Calculated properties

Sc2Pd3Cu2 (C2/m) was studied in r²SCAN, where its ωp equals 3.86 eV, its RMS Fermi velocity equals 4.29 ×10⁵ m/s, its product of resistivity and mean free path equals 15.2 ×10⁻¹⁶ Ω m², its minimum plasma frequency equals 3.45 eV, its maximum plasma energy ħω_p equals 4.17 eV and its ρ0λ along the best axis equals 13.1 ×10⁻¹⁶ Ω m².